Calculated properties

Task: estimate the r2SCAN+U result for Li2CrO3 (I4/mmm).
Answer: maximum magnetic moment on an individual atom 1.85 μB, saturation magnetization 0.00 T, spin polarization ratio at the Fermi energy (absolute value) 0.0 % and E(lowest non-FM order) − E(FM) -18 meV per magnetic atom

Task: estimate the r2SCAN result for MgAl2Si2 (P-3m1).
Answer: calculated band gap 0.00 eV

Q: What does PET-MAD, in a cluster expansion on structures that the potential relaxed and DFT didn't give for Nb2W2Al11 (C2/m) (pair: Nb W)?
A: The order–disorder transition temperature from an MLIP-based cluster expansion is 805 K, the anti-site defect concentration at T = 1000 K (MLIP-trained CE) is 23.4 % and the E_ord (MLIP-CE) is 15 meV per atom.

Task: estimate the a calculation of effective masses (r2SCAN on HSE06's structure, without spin-orbit coupling) result for NaMg3SiAs (P4/nmm).
Answer: magnitude of the exchange splitting of the valence band edge 0.00 eV and r2SCAN mean effective mass m* of the heavier carrier type 0.50 m_e